DD-r2SCAN run on zinc-blende SiGe, Hg_Si center, ordered phase of the alloy, minimum-energy defect configuration at each q (remark: not checked against measurements) finished: lowest principal value of the force dipole tensor at defect charge q = -1, Fermi level at the top of the valence band (positive when it dilates the crystal) = 0.7 eV, median eigenvalue of P_ij for q = -1 and E_F = E_v (positive = lattice expansion) = 8.5 eV, most positive principal value of the elastic dipole tensor for charge state -1, Fermi level pinned at the VBM (positive for an expansive defect) = 8.5 eV
r²SCAN run on β-Ga2O3, B_Ga-v_Ga pair, at the lowest point of the migration energy curve (remark: a rival form or path lies close; not checked against measurements) finished: lowest principal value of the force dipole tensor at defect charge q = -3, Fermi level at the top of the valence band (positive when it dilates the crystal) = -7.0 eV, median eigenvalue of P_ij for q = -3 and E_F = E_v (positive = lattice expansion) = 0.3 eV, most positive principal value of the elastic dipole tensor for charge state -3, Fermi level pinned at the VBM (positive for an expansive defect) = 10.3 eV
r²SCAN run on InGaZnO4 (P2/m), N on O's site next to a vacancy of Zn, with its cations ordered, in its lowest form at each charge (remark: the supercell may bias an open shell's anisotropy; not checked against measurements) finished: lowest principal value of the force dipole tensor at defect charge q = -2, Fermi level at the top of the valence band (positive when it dilates the crystal) = -4.6 eV, median eigenvalue of P_ij for q = -2 and E_F = E_v (positive = lattice expansion) = 3.6 eV, most positive principal value of the elastic dipole tensor for charge state -2, Fermi level pinned at the VBM (positive for an expansive defect) = 5.6 eV
DD-r2SCAN run on C-type Y2O3, F_O-F_O pair, most stable geometry for each charge state (remark: the pair may not be bound; not checked against measurements) finished: lowest principal value of the force dipole tensor at defect charge q = +2, Fermi level at the top of the valence band (positive when it dilates the crystal) = 1.3 eV, median eigenvalue of P_ij for q = +2 and E_F = E_v (positive = lattice expansion) = 2.7 eV, most positive principal value of the elastic dipole tensor for charge state +2, Fermi level pinned at the VBM (positive for an expansive defect) = 3.1 eV
HSE06 run on B4 ZnO, F_O-Li_Zn pair, most stable geometry for each charge state (remark: not checked against measurements) finished: lowest eigenvalue of the elastic dipole tensor in charge state 0 (positive for lattice expansion) = -0.1 eV, intermediate principal elastic dipole component, charge 0 (sign convention: positive = expansive) = 0.3 eV, P_1 in the 0 charge state (elastic dipole principal values ordered P_1 ≥ P_2 ≥ P_3, positive for dilatation of the crystal) = 0.9 eV
RPBE run on alpha-MoSi2 (I4/mmm), Cr_Mo center (remark: not checked against measurements) finished: minimum principal component of the elastic dipole tensor (positive = expansive) = -5.8 eV, intermediate principal elastic dipole component (sign convention: positive = expansive) = -5.0 eV, highest principal component of the elastic dipole tensor, P_max (positive for expansion of the host) = -5.0 eV
HSE06 run on β-Si3N4 (P63/m), As_N center, most stable geometry for each charge state (remark: not checked against measurements) finished: lowest principal value of the force dipole tensor at defect charge q = +2, Fermi level at the top of the valence band (positive when it dilates the crystal) = 1.8 eV, median eigenvalue of P_ij for q = +2 and E_F = E_v (positive = lattice expansion) = 34.2 eV, most positive principal value of the elastic dipole tensor for charge state +2, Fermi level pinned at the VBM (positive for an expansive defect) = 34.2 eV
RPBE run on MnP-type NiSi (Pnma), B on Si's site next to a vacancy of Si, in the lowest form on its migration path (remark: a rival form or path lies close; not checked against measurements) finished: minimum principal component of the elastic dipole tensor (positive = expansive) = -17.0 eV, intermediate principal elastic dipole component (sign convention: positive = expansive) = -11.7 eV, highest principal component of the elastic dipole tensor, P_max (positive for expansion of the host) = -5.5 eV
DD-r2SCAN run on BN (F-43m), interstitial N, in its lowest form at each charge (remark: not checked against measurements) finished: lowest eigenvalue of the elastic dipole tensor in charge state 0 (positive for lattice expansion) = 11.4 eV, intermediate principal elastic dipole component, charge 0 (sign convention: positive = expansive) = 23.6 eV, P_1 in the 0 charge state (elastic dipole principal values ordered P_1 ≥ P_2 ≥ P_3, positive for dilatation of the crystal) = 45.9 eV
HSE06 run on monoclinic HfO2, B_i center, most stable geometry for each charge state (remark: not checked against measurements) finished: lowest principal value of the force dipole tensor at defect charge q = -1, Fermi level at the top of the valence band (positive when it dilates the crystal) = -1.6 eV, median eigenvalue of P_ij for q = -1 and E_F = E_v (positive = lattice expansion) = 7.2 eV, most positive principal value of the elastic dipole tensor for charge state -1, Fermi level pinned at the VBM (positive for an expansive defect) = 16.1 eV
r²SCAN run on MgO (Fm-3m), Na_Mg-v_O pair, most stable geometry for each charge state (remark: the supercell may bias an open shell's anisotropy; not checked against measurements) finished: lowest eigenvalue of the elastic dipole tensor in charge state 0 (positive for lattice expansion) = 3.8 eV, intermediate principal elastic dipole component, charge 0 (sign convention: positive = expansive) = 7.4 eV, P_1 in the 0 charge state (elastic dipole principal values ordered P_1 ≥ P_2 ≥ P_3, positive for dilatation of the crystal) = 7.4 eV
DD-r2SCAN run on wurtzite AlN (P63mc), interstitial H next to interstitial N, in its lowest form at each charge (remark: not checked against measurements) finished: lowest principal value of the force dipole tensor at defect charge q = +1, Fermi level at the top of the valence band (positive when it dilates the crystal) = 10.3 eV, median eigenvalue of P_ij for q = +1 and E_F = E_v (positive = lattice expansion) = 16.2 eV, most positive principal value of the elastic dipole tensor for charge state +1, Fermi level pinned at the VBM (positive for an expansive defect) = 25.5 eV
HSE06 run on 4H-SiC (P63mc), Cr_i center, at the lowest point of the migration energy curve (remark: the supercell may bias an open shell's anisotropy; a doubtful electronic state; not checked against measurements) finished: lowest eigenvalue of the elastic dipole tensor in charge state 0 (positive for lattice expansion) = 2.7 eV, intermediate principal elastic dipole component, charge 0 (sign convention: positive = expansive) = 14.6 eV, P_1 in the 0 charge state (elastic dipole principal values ordered P_1 ≥ P_2 ≥ P_3, positive for dilatation of the crystal) = 14.6 eV
RPBE run on theta-TaN (P-6m2), O on N's site next to a vacancy of N, in the lowest form on its migration path (remark: a rival form or path lies close; not checked against measurements) finished: minimum principal component of the elastic dipole tensor (positive = expansive) = -0.2 eV, intermediate principal elastic dipole component (sign convention: positive = expansive) = -0.2 eV, highest principal component of the elastic dipole tensor, P_max (positive for expansion of the host) = 4.1 eV
HSE06 run on α-Al2O3, Na_i center, at the lowest point of the migration energy curve (remark: not checked against measurements) finished: lowest principal value of the force dipole tensor at defect charge q = +1, Fermi level at the top of the valence band (positive when it dilates the crystal) = 8.5 eV, median eigenvalue of P_ij for q = +1 and E_F = E_v (positive = lattice expansion) = 8.5 eV, most positive principal value of the elastic dipole tensor for charge state +1, Fermi level pinned at the VBM (positive for an expansive defect) = 29.9 eV
HSE06 run on HfZrO4 (Pc), interstitial As, an ordered alloy, in the lowest form on its migration path (remark: a rival form or path lies close; not checked against measurements) finished: lowest principal value of the force dipole tensor at defect charge q = -1, Fermi level at the top of the valence band (positive when it dilates the crystal) = 21.2 eV, median eigenvalue of P_ij for q = -1 and E_F = E_v (positive = lattice expansion) = 33.8 eV, most positive principal value of the elastic dipole tensor for charge state -1, Fermi level pinned at the VBM (positive for an expansive defect) = 38.3 eV